{"formula": "hydroxylated m-HfO₂(001) slab carrying 7.6 bridging OH groups per square nanometre", "case": "reaction O-H* + O-SiH(NMe2)2* → (O)2SiH(NMe2)* + HNMe2 (later ligand exchange; following O-H* + SiH(NMe2)3 → O-SiH(NMe2)2* + HNMe2; the grafted Si is bonded to one O of the surface), simulation box cross-sectional area: 1.06 nm2", "xc": "HSE06-D3(BJ)//r2SCAN+rVV10", "remark": "r2SCAN+rVV10 missed its lab check on barriers; a higher saddle may lie on the way; a lower path may exist; the path ends above the lowest product, and the step's own rise may be far lower", "overall energy barrier including desorption (largest rise from any state to a subsequent one) [eV]": 0.99}
{"formula": "fluorinated α-Al₂O₃(0001), θ(F) = 10.2 nm⁻²", "case": "ligand transfer F* + Sn(acac)2 → acac* + SnF(acac), which hands acac to a top Al atom (originally bonded to 2 O and 2 F), periodic surface cell, 1.37 nm² in area", "xc": "HSE06-D3(BJ)//r2SCAN+rVV10", "remark": "r2SCAN+rVV10 missed its lab check on barriers; a lower path may exist; a more strongly bound state lies off this path; the saddle covers only part of the step; the saddle may be that of another motion; the starting site has a lower form", "overall barrier including desorption (largest rise from any state to a later one) [eV]": 0.97}